Computed values

1. MoInNa2F8 [Cmmm, No. 65]: r2SCAN+U Weiss temperature θ_W 0.43 K
2. Al3PdSr3Si2 [P-62m, No. 189]: r2SCAN EFG V_zz (Si) -6.69 ×10²¹ V/m², electric field gradient asymmetry η at the silicon nucleus 0.00
3. BaMn2O3 [Immm]: HSE06 theoretical VBM–CBM gap 2.7 eV
4. IrCa4Sr [Immm, No. 71]: r2SCAN average Bader volume per Sr atom 40.3 Å³, average Bader volume per Ca atom 31.4 Å³, average Bader volume per Ir atom 64.3 Å³
5. Mo6BaTe3S3 [P-6, No. 174]: r2SCAN+rVV10 small-sphere absorption in water over the 400–700 nm range 6.2 μm²/μm³, small-sphere absorption in water over the 700–1350 nm range 1.3 μm²/μm³
6. Pd3HfMg2 [P4/mmm, No. 123]: r2SCAN (remark: metallic, and in good metals electrons carry most of the heat) Pugh ratio (K/G) 2.93, longitudinal sound velocity 4.20 km s⁻¹, transverse acoustic velocity 2.03 km s⁻¹, average elastic wave velocity v_m 2.28 km s⁻¹, Debye temperature 265 K, minimum lattice thermal conductivity κ_min 0.70 W/m-K
7. TlHgSc2 [Fm-3m, No. 225]: r2SCAN net spin moment 0.2 μ_B/atom
8. Ta2Pt9Zn [P4/mmm]: r2SCAN reflectance dip wavelength 620 nm, reflectivity at the dip 57 %
9. VAlCsF6 [Imma, No. 74]: r2SCAN+U electron effective mass 0.50 m0
10. Mo2NbTa3 [P4/mmm, No. 123]: r2SCAN ΔH_f -0.1 eV atom⁻¹
11. MnCu2PbCl8 [P-1, No. 2]: r2SCAN+U+rVV10 density of states at the Fermi energy including spin-orbit interaction 0.31 per eV per atom
12. YU2N2S3 [I4/mmm]: r2SCAN minimum U–N interatomic distance 2.26 Å, minimum Y–S interatomic distance 2.69 Å
13. Ga3Pt3Mg [R-3, No. 148]: r2SCAN worst-axis resistivity scaling figure of merit ρ_0 × λ 28.2 ×10⁻¹⁶ Ω m²
14. Bi2AcLi2K [P-3m1, No. 164]: r2SCAN+rVV10 theoretical smallest direct band-gap energy E_g,dir 1.35 eV, theoretical band gap including spin-orbit coupling 0.37 eV
15. PuNiBa2O6 [Fm-3m, No. 225]: r2SCAN+U Ni spin moment magnitude (with SOC) 1.62 Bohr magnetons, Pu spin moment magnitude (with SOC) 2.16 Bohr magnetons, net μ_spin (SOC) 3.88 μB per formula unit
16. Sr2HgO2Br2 [C2/m]: r2SCAN shear modulus 15.4 GPa, elastic modulus 41.3 GPa, Poisson ratio (ν) 0.34, mass density 5.71 g/cc, B 43.7 GPa, elastic anisotropy index Aᵁ 0.60
17. Tl2Rb3Br5 [C2/m, No. 12]: r2SCAN+rVV10 EFG V_zz (Tl) 0.93 ×10²¹ V/m², electric field gradient asymmetry η at the thallium nucleus 0.49
18. AuBa [Fm-3m, No. 225]: r2SCAN theoretical band gap including spin-orbit coupling 0.00 eV
19. CoNi2NaF8 [Cmmm, No. 65]: r2SCAN+U average volume per atom 12 Å³/atom
20. GaAuMg2La [I4mm, No. 107]: r2SCAN electron occupation of the 5d subshell per lanthanum atom 2.2, centroid of the occupied La 5d PDOS (E_F = 0) -1.81 eV, electron occupation of the 4f subshell per lanthanum atom 0.1, centroid of the occupied La 4f PDOS (E_F = 0) -1.28 eV, electron occupation of the 5d subshell per gold atom 9.7, centroid of the occupied Au 5d PDOS (E_F = 0) -4.89 eV
21. BiPtZr6 [Pm-3, No. 200]: r2SCAN small-sphere absorption in water over the 400–700 nm range 17 μm²/μm³, small-sphere absorption in water over the 700–1350 nm range 2.8 μm²/μm³
22. InYTeSe [R3m, No. 160]: r2SCAN+rVV10 Pugh ratio (K/G) 1.92, longitudinal sound velocity 3.15 km s⁻¹, transverse acoustic velocity 1.75 km s⁻¹, average elastic wave velocity v_m 1.95 km s⁻¹, Debye temperature 184 K, minimum lattice thermal conductivity κ_min 0.37 W/m-K
23. Pd6MgSb2 [C2/m, No. 12]: r2SCAN average Bader volume per Mg atom 5.4 Å³, average Bader volume per Pd atom 17.6 Å³, average Bader volume per Sb atom 18.7 Å³
24. IrSr3N3 [P63/m, No. 176]: r2SCAN average volume per atom 19 Å³/atom
25. C28H22N8O6 [P-1, No. 2]: HSE06 theoretical VBM–CBM gap 4.0 eV
26. AuRbTe2 [P4/mbm, No. 127]: r2SCAN+rVV10 electron effective mass 0.60 m0
27. CuLaBaTeSe2 [Cmcm, No. 63]: r2SCAN+rVV10 ΔH_f -1.7 eV atom⁻¹
28. OsAgNaBr6 [P-31c, No. 163], 189Os Mössbauer parameters: r2SCAN+rVV10 Os Mössbauer isomer shift with respect to the ¹⁸⁹Ir source 1.16 mm/s
29. TaSe2 [P63mc]: r2SCAN+rVV10 ΔH_f -0.9 eV atom⁻¹
30. GaNiTa4 [I422, No. 97]: r2SCAN average volume per atom 16 Å³/atom
31. Sc3GeN [Pm-3m, No. 221]: r2SCAN real permittivity ε′ at 633 nm -1.0, imaginary part of the dielectric function at 633 nm 7.2
32. AlGaZnO4 [Imma, No. 74]: HSE06 theoretical smallest direct band-gap energy E_g,dir 5.19 eV, theoretical band gap including spin-orbit coupling 5.10 eV